First-principles data

formula  symmetry  system  method  remark  result
C vacancy with added 3 H near the interface of SiO2 on the polar faces of 4H-SiC  -  3.8 Å into the 4H-SiC from its (0001) silicon-face interface with SiO<sub>2</sub> (interface 1)  HISS  one site in one model; a metastable level in HSE06; the same calculation in HSE06 missed its lab check  +3/+2 CTL referenced to the 4H-SiC VBM 1.23 eV
Sn<sub>4</sub>Ni<sub>3</sub>  C2/m  -  r2SCAN + SOC  not checked against measurements  Sharvin conductance per unit area through the (111) plane 0.565 ×10¹⁵ S/m²; ballistic conductance per area, mean over all planes 0.524 ×10¹⁵ S/m²
substitutional I on a top-layer Si site of the Mo/Si-terminated tetragonal MoSi<sub>2</sub>(110) surface  -  I displaced from the lattice site after relaxation  RPBE on rescaled rev-vdW-DF2 geometries  the same calculation in rev-vdW-DF2 missed its lab check on pure metals  ΔE for host + HI(g) → host with I replacing one Si + ½ H<sub>2</sub>(g) + Si(s) -0.42 eV; energy of the impurity at this site relative to the same kind of site 4.5 Å deep (negative means more stable here) -5.51 eV
O interstitial near the Ge(001) interface with HfO<sub>2</sub>  -  0.5 Å into the Ge from interface 1, the upper (001) face of Ge against HfO2, bonded to 2 Ge at charge +2, bonded to 1 Ge + 1 Hf at charge -2  HSE06  one site in one model; the defect moves or rebonds away from this site; its depth differs with its charge  net spin magnetic moment in charge state -2 0.00 μ_B; d(O–Ge), shortest bond of the O atom, q = -2 1.728 Å; intrinsic atomic orbital (IAO) partial charge of O in charge state -2 -0.82 e
first transition state in the aqueous cleavage of the Hf-O bond of Hf(OH)3-OAl(OH)2(H2O) (a cluster model of doped or mixed HfO2) by HF2⁻  -  3 further explicit waters, etchant at 1 mol/L, a path on which the metal first binds the new group; at this point: Hf-F forms  B3LYP-D4/C-PCM  -  abs(ν<sub>imag</sub>) 95 cm-1; angle θ between the incipient bond and the bond to the leaving group (LG) 87 degrees
aqueous oxidation of the Si-Si bond of SiF3-SiF3 (a cluster model of silicon) by peracetic acid  -  microsolvated by 3 additional H2O, c(etchant) = 1 mol/L, oxidation in multiple steps  r2SCAN-D4/SMD//B3LYP-D4  this method missed its lab check  G(reactant complex) − G(separated reactants) at 25 °C -2.6 kJ mol⁻¹; G(TS1) − G(separated reactants) for Si–O formation at 25 °C -0.9 kJ mol⁻¹; ΔG for forming the first intermediate from the separated reactants at 25 °C, prior to bond cleavage -19.9 kJ mol⁻¹; ΔG(separated reactants → transition state 2) for forming the Si–O bond at 25 °C -0.6 kJ mol⁻¹; G(INT2) − G(separated reactants), bond intact, 25 °C -11.2 kJ mol⁻¹; Gibbs energy of the third intermediate relative to the separated reactants (with the bond whole, 25 °C) -8.4 kJ/mol
pristine RuAl(110)  -  ordered monolayer of the thiol C2H6S (R-SH → RS* + ½ H2, R = ethyl), 3.99 molecules/nm², 1 per cell  BEEF-vdW on rev-vdW-DF2 geometries  not checked against measurements; r2SCAN+rVV10's magnetism here may be an artefact  energy change per molecule on reaction of the gas with the uncoated surface (negative if energy is released) -1.86 eV; surface work function prior to functionalisation 4.91 eV
beta-Si3N4  P63/m  vanadium (V, which isn't a vacancy) on Si's site, charge 0, spin 1/2, about Cs symmetry, nucleus: Si with 4 N at 1.71 to 1.74 Å, 3.01 Å from the atom with the most spin  HSE06  the isotropic part lacks core polarization  Fermi-contact hyperfine coupling a for silicon-29 -24.4 MHz; axial component b of the ²⁹Si hyperfine tensor (A∥ = a + 2b) -1.60 MHz